Calculated properties

formula, symmetry, case, method, remark, result
GaSb, -, "interstitial zirconium (Zrᵢ) diffusion, singly positive, unpaired electrons: 3", RPA+ on r2SCAN's orbitals, "If the spin changes on the way, to 1 unpaired electrons, the barrier in r2SCAN could be as low as 1.47 eV", barrier to long-range migration in 3D 1.94 eV
Na3GaS3, P21/c, "(10-2) surface, ending in Na over Na and 2 S", r2SCAN, -, depth of empty surface states below the conduction band minimum 0.20 eV; isotropic surface stress f (tensile positive) 0.1 N/m